Simulation summary

r2SCAN meta-GGA predicts that ThB12 (Fm-3m) has a density of 5.48 g/cm³, an energy above competing phases of 27 meV/atom, a cohesive energy of 6.43 eV/atom and a states at Fermi level of 0.12 per eV per atom.
r2SCAN meta-GGA predicts that Nb$_{16}$V$_{15}$IO$_{80}$ (Cm) has a density of 3.32 g/cm³, an energy above competing phases of 9 meV/atom and a cohesive energy of 6.22 eV/atom.
r2SCAN meta-GGA predicts that the (01-15) surface of Li4Sn3S8 (R-3m) has a surface energy of 0.42 J/m2.
HSE06 hybrid DFT predicts that InGa$_{3}$O$_{6}$ (indium gallium oxide) (P$\bar{1}$) has a formation energy of -1.87 eV/atom.
r2SCAN meta-GGA gives the (1 0 2) surface plane of CuZn$_{7}$Sn$_{8}$As$_{16}$ (copper zinc tin arsenide) (I$\bar{4}$) a surface energy of 0.77 J/m2.
r2SCAN+rVV10 gives NaCaBr$_{3}$ (sodium calcium bromide) (R$\bar{3}$) a volume of 30.5 Å³/atom.
r2SCAN meta-GGA predicts that indium zinc sulfide (I$\bar{4}$) has a net magnetic moment of 0.00 μB/atom.
r2SCAN meta-GGA gives osarsite (OsAsS) (P2$_{1}$/c) a volume of 16.4 Å³/atom.
HSE06+TS (on r2SCAN+rVV10's structures) gives HfSe$_{2}$S (P2$_{1}$/m) (scheme: MBD-FI, parts: layers) an exfoliation energy in HSE06+TS of 25.7 meV/Å².
r2SCAN meta-GGA predicts that ThAl$_{4}$C$_{4}$ (thorium aluminum carbide) (I4/m) has a density of 5.72 g/cm³, an energy above competing phases of -28 meV/atom and a cohesive energy of 5.97 eV/atom.
r2SCAN0 gives Ba$_{7}$PtAl$_{16}$O$_{32}$ (barium platinum aluminum oxide) (P1) a calculated least direct gap of 4.25 eV, a density of 4.29 g/cm³ and an energy above competing phases of 55 meV/atom.
r2SCANh predicts that Ag$_{24}$Sb$_{7}$AsS$_{32}$ (Cm) has a net magnetic moment of 0.00 μB/atom.
r2SCAN meta-GGA predicts that CaCd$_{7}$Zn$_{8}$Se$_{8}$S$_{8}$ (P1) has a volume of 24.2 Å³/atom.
r2SCAN meta-GGA predicts that the La-Rh-Zn compound LaRh$_{2}$Zn$_{4}$ (P4$_{2}$/mnm) has a formation energy of -0.54 eV/atom.
r2SCAN+rVV10 gives La$_{4}$As$_{2}$O (I4/mmm) (remark: the magnetic order is undecided) a largest atomic moment of 0.10 μB, a magnetisation of 0.07 T and a size of the spin polarisation at Fermi level of 32 %.
r2SCAN meta-GGA gives an O$_{i}$ center in Hf$_{3}$N (hafnium nitride) (R$\bar{3}$c) a binding energy of one added O atom of 5.27 eV, a volume that one added O atom takes up of 0.3 Å³ and a change of the cell's net moment with one O atom added of 0.00 μB.
r2SCAN+rVV10 gives LiTeBr$_{4}$ (Cccm) (treated as non-magnetic) a density of 4.32 g/cm³, a cohesive energy of 2.46 eV/atom and a states at Fermi level of 0.131 per eV per atom.
r2SCAN+rVV10 gives the La-Zn-Sn-Bi compound La$_{2}$ZnSnBi$_{3}$ (P$\bar{4}$m2) a formation energy of -0.72 eV/atom.
band alignment in G0W0 (on r2SCAN's bands) predicts that the (0 1 0) surface plane of La$_{2}$GaN$_{3}$ (lanthanum gallium nitride) (C2/c) (remark: about 1.5 eV less on a face of like energy) has a margin for making hydrogen at pH 7 by G0W0 of 3.65 eV.
r2SCAN meta-GGA gives AgGaOS (P2$_{1}$/c) a net magnetic moment of 0.00 μB/atom.
r2SCAN meta-GGA predicts that Ta$_{2}$SeS$_{2}$ (P2$_{1}$/m) has a calculated band gap of 0.00 eV.
r2SCAN meta-GGA predicts that the CaCu5-type YCu$_{5}$ (11$\bar{2}$1) surface has a work function of 3.93 eV.
r2SCAN meta-GGA predicts that the (21$\bar{3}$1) surface plane of Rh$_{7}$B$_{3}$ (rhodium boride) (P6$_{3}$mc) has a surface energy of 2.22 J/m2.
r2SCAN meta-GGA predicts that the Ba$_{2}$MnZn$_{2}$As$_{2}$O$_{2}$ (1 0 5) surface (I4/mmm) has a surface energy of 0.67 J/m2.